At the r²SCAN+rVV10 level, a surface O atom (bonded to 2 Al, and to Si of the adsorbate; accepting an H bond from O; 0.1 Å above the adsorbate-free surface's top heavy atom) beside the adsorbed product of the step O-H* + Si2H6 → O-SiH3* + SiH4 on hydroxylated α-Al2O3(0001), with 15.3 bridging OH per nm² (coverage 0.73 per nm²) (remark: the product may have lower forms) shows a shortest bond length O-Al of 1.84 Å, a longest bond length O-Al of 2.00 Å, a bond length O-Si (to the adsorbate) of 1.63 Å and a hydrogen-bond length from H to its acceptor (accepted from O) of 2.22 Å.